Simulation summary

Q: What does ωB97X-D3(BJ) give for gaseous TiH2Cl2 (name: dichlorodihydridotitanium)?
A: The Ti-H distance (center to ligand) is 1.668 Å, the Ti-Cl distance (center to ligand) is 2.164 Å, the Cl-Ti-Cl angle is 120 degrees, the Cl-Ti-H angle is 107 degrees and the H-Ti-H angle is 106 degrees.

Task: estimate the ωB97X-D3(BJ) result for the vapor-phase ligand metathesis of TiBr4 with AlH(CH3)2 giving TiHBr3 and Al(CH3)2Br.
Answer: Ti-H distance (new bond in the first product) 1.65 Å, Ti-H Mayer bond order (new bond in the first product) 0.97, Hirshfeld charge on the Ti in the first product 0.34 e, Al-Br distance (new bond in the second product) 2.27 Å, Al-Br Mayer bond order (new bond in the second product) 1.12 and Hirshfeld charge on the Al in the second product 0.55 e

Task: estimate the ωB97X-D3(BJ) result for the vapor-phase ligand metathesis of TiI4 with SiH2Cl2 giving TiHI3 and SiHCl2I.
Answer: Ti-H distance (new bond in the first product) 1.65 Å, Ti-H Mayer bond order (new bond in the first product) 0.97, Hirshfeld charge on the Ti in the first product 0.24 e, Si-I distance (new bond in the second product) 2.40 Å, Si-I Mayer bond order (new bond in the second product) 1.21 and Hirshfeld charge on the Si in the second product 0.30 e

Q: What does PBE0-D3(BJ) give for gaseous TiH3?
A: The Ti-H distance (centre to ligand) is 1.730 Å, the intrinsic atomic orbital charge on the central Ti is 1.12 e and the Bader charge on the central Ti is 1.64 e.

Task: estimate the ωB97X-D3(BJ) result for the gas-phase ligand exchange TiBr4 + BH3 → TiHBr3 + BH2Br.
Answer: Ti-H distance (new bond in the first product) 1.65 Å, Ti-H Mayer bond order (new bond in the first product) 0.97, Hirshfeld charge on the Ti in the first product 0.34 e, B-Br distance (new bond in the second product) 1.89 Å, B-Br Mayer bond order (new bond in the second product) 1.34 and Hirshfeld charge on the B in the second product 0.15 e

Q: What does ωB97X-D3(BJ) give for the gas-phase ligand exchange Ti(N(CH3)2)3Cp + BH3 → TiH(N(CH3)2)2Cp + BH2N(CH3)2?
A: The Ti-H distance (new bond in the first product) is 1.71 Å, the Ti-H Mayer bond order (new bond in the first product) is 0.92, the Hirshfeld charge on the Ti in the first product is 0.36 e, the B-N distance (new bond in the second product) is 1.39 Å, the B-N Mayer bond order (new bond in the second product) is 1.45 and the Hirshfeld charge on the B in the second product is 0.10 e.

Q: What does ωB97X-D3(BJ) give for gaseous TiHCl2⁻ (triplet, anion of: dichlorohydridotitanium)?
A: The Ti-H distance is 1.811 Å, the shortest Ti-Cl distance (center to ligand) is 2.349 Å, the longest Ti-Cl distance (center to ligand) is 2.363 Å, the Cl-Ti-Cl angle is 129 degrees, the smallest Cl-Ti-H angle is 110 degrees and the largest Cl-Ti-H angle is 121 degrees.